WC run on cubic perovskite sodium metatantalate, under 8 GPa finished: calculated band gap = 2.44 eV [measured: NaTaO3 (perovskite) at ambient pressure: band gap 4.0 eV (approximate value)]
DFT (PBE) run on Tm3Ni2Zn [Fd-3m] finished: formation energy = -0.33 eV/atom